Formula  Space group  Functional  Result
Sc2Ge2Te5  P-3m1  r²SCAN  mass density 5.49 g cm⁻³; energy above the convex hull of competing phases 79 meV atom⁻¹; cohesion energy 3.77 eV per atom
tetragonal Al2 As2 Be1 Te2 Zn1  P-42_1m  r²SCAN  net magnetization 0.00 μB/atom